Calculated properties

* Nb2Zn (I4/mmm): hybrid DFT (HSE06) computed band gap 0.00 eV